Simulation summary

formula; space group; case; theory; remark; result
HfZrTa4Al2C8; P1; -; DFT-PBEsol; -; volume 11.0 Å3/atom
Ga1 In1 S3; P61; substitutional Nb impurity at the In site, sublattice concentration 1/6; DFT-PBEsol; -; "net spin magnetization integrated over the cell 2 μ_B; highest spin moment of any atom 1.018 μ_B"
Ge6 Hf1 Ni6; P6/mmm; (10-11) facet, t_film = 3.8 Å; vdW-DF-cx; -; density of states within about 0.2 eV of the Fermi energy 1.043 states/eV per atom
Mo1 S4 V1; -; 2D sheet; r2SCAN+SOC; -; electron work function 6.13 eV
Ge7 Sn5; P3m1; substitutional Ga impurity at the Ge site (site 1 of 7), sublattice concentration 1/21; DFT (r2SCAN); -; theoretical ε(lowest unoccupied) − ε(highest occupied) 0.000 eV
Mo2 Nb1 S8 V1; Cm; neutral vanadium antisite on the Mo site (site 1 of 2), 24-atom simulation cell, with respect to the elemental phases; DFT-PBEsol; doubtful: it includes the strain energy of another functional's geometry; formation energy E_f 0.04 eV
Au2 Ca1 Mg1; P4/mmm; neutral Mg antisite on the Ca site, 32-atom simulation cell, with respect to the elemental phases; DFT-PBEsol; -; formation energy E_f 0.49 eV
InSb-IV; Cmcm; Ag substituting for In (site 2 of 2), 1 in 12; DFT-PBEsol; -; density of states within about 0.4 eV of the Fermi energy 0.392 states/eV per atom
Au9 Bi1 Ga2; P6/mmm; substitutional Zn impurity at the Ga site, sublattice concentration 1/6; DFT-PBEsol; -; substitutional energy 0.02 eV
Mg2 Rh1; I4/mmm; -; r2SCAN+rVV10; doubtful: it includes the strain energy of another functional's geometry; E_form -0.42 eV per atom
vacancy-ordered double perovskite cesium tellurium chloride; -; (111) facet, t_film = 18.1 Å; DFT (r2SCAN); -; theoretical direct band gap 3.022 eV
Al1 Rh5 Ti4; P4/mmm; (110) facet, t_film = 6.2 Å; DFT (r2SCAN); -; density of states within about 0.2 eV of the Fermi energy 0.804 states/eV per atom